optB86b-vdW predicts that AuClO (space group No. 59) has a D_calc of 7.06 g/cc and a formation energy ΔEcp relative to the most competing phases of 234 meV/atom.
r²SCAN+U predicts that CsFeO₄Ti (space group No. 8) has a D_calc of 3.43 g/cc and a formation energy ΔEcp relative to the most competing phases of 23 meV/atom.
Experiment gives KO3P (phase not stated) a density of 2.392 g/cm³. DFT-r2SCAN predicts that KO₃P (space group No. 62) has a D_calc of 2.43 g/cc, a formation energy ΔEcp relative to the most competing phases of 13 meV/atom and a cohesive energy of the solid of 4.99 eV/atom.
r²SCAN+U gives Al₃Cr₂LiO₈ (space group No. 44) a D_calc of 4.05 g/cc and a formation energy ΔEcp relative to the most competing phases of 26 meV/atom.
DFT-r2SCAN predicts that IrGe3P3 (space group Cm) has a D_calc of 6.67 g/cc, a formation energy ΔEcp relative to the most competing phases of 70 meV/atom and a cohesive energy of the solid of 4.49 eV/atom.
DFT-PBE predicts that CaMgSi (space group No. 62) has a D_calc of 2.23 g/cc, a formation energy ΔEcp relative to the most competing phases of -82 meV/atom, a cohesive energy of the solid of 3.10 eV/atom and a density of states at the Fermi energy of 0.042 per eV per atom.
DFT-r2SCAN gives Br₆Cl₂Fe₃ (space group No. 1) a D_calc of 3.83 g/cc and a cohesive energy of the solid of 3.02 eV/atom.
DFT-r2SCAN gives MoNbO₆Sr₂ (space group No. 124) a D_calc of 5.90 g/cc, a formation energy ΔEcp relative to the most competing phases of 5 meV/atom and a cohesive energy of the solid of 6.18 eV/atom.
DFT-r2SCAN predicts that CrMnPdPt (space group No. 99) has a D_calc of 11.66 g/cc, a formation energy ΔEcp relative to the most competing phases of 29 meV/atom, a cohesive energy of the solid of 4.61 eV/atom and a density of states at the Fermi energy of 0.66 per eV per atom.
DFT-r2SCAN gives AsGe₅La₂PdPt (space group No. 99) a D_calc of 8.27 g/cc, a formation energy ΔEcp relative to the most competing phases of 106 meV/atom, a cohesive energy of the solid of 4.75 eV/atom and a density of states at the Fermi energy of 0.21 per eV per atom.
vdW-DF3-opt2 gives AgAuBr2Cl2 (space group C2/c) a D_calc of 5.78 g/cc and a formation energy ΔEcp relative to the most competing phases of -3 meV/atom.
r²SCAN+U gives ordered W₀.₅Mo₀.₅F₃ (space group No. 53) a D_calc of 5.24 g/cc.
DFT-r2SCAN predicts that CuLu₂PS₂ (space group No. 12) has a D_calc of 6.96 g/cc, a formation energy ΔEcp relative to the most competing phases of -2 meV/atom and a cohesive energy of the solid of 5.36 eV/atom.
DFT-PBE gives CKNO (space group No. 46) a D_calc of 1.96 g/cc, a formation energy ΔEcp relative to the most competing phases of 4 meV/atom and a cohesive energy of the solid of 5.27 eV/atom.
r²SCAN+U predicts that Al₃CoFe₄O₁₂ (space group No. 146) has a D_calc of 4.96 g/cc and a formation energy ΔEcp relative to the most competing phases of 39 meV/atom.
DFT-r2SCAN predicts that Lu2ScIr2 (space group R-3) has a D_calc of 12.32 g/cc, a formation energy ΔEcp relative to the most competing phases of 56 meV/atom, a cohesive energy of the solid of 6.30 eV/atom and a density of states at the Fermi energy of 0.41 per eV per atom.